Simulation summary

crystal; space group; system; functional; remark; result
Cd3CTe; Pmmm; -; MACE-MPA-0 (machine-learned potential); doubtful: it relaxed to a cell whose proportions differ from the given one's by over 8%; mean atomic volume 23.1 Å³/atom
hexagonal ZnIn2S4; P63mc; [1-100] axis strained by -3%, remaining dimensions unchanged; PBE+D3(BJ); -; "mean NN distance 2.424 Å; smallest first-neighbour distance of sulfur 2.278 Å; maximum distance from S to its first-shell neighbors 2.701 Å"